Computed values

According to DFT-PBEsol, orthorhombic GeSi5 [Imm2] (under uniaxial strain of +1% in the [001] direction) (remark: without LO-TO splitting) has a maximum zone-center phonon frequency (no LO-TO splitting) of 497 cm⁻¹.
At the PET-OMat-S+D3(BJ) (machine-learned potential) level, Ge3Si3N8 [R3] shows a shear modulus (VRH average) of 120.9 GPa, a Hill Young's modulus EH of 307.5 GPa, an elastic stiffness constant C11 of 414.1 GPa, an elastic stiffness constant C12 of 140.0 GPa, an elastic stiffness constant C13 of 114.5 GPa and an elastic stiffness constant C33 of 451.9 GPa.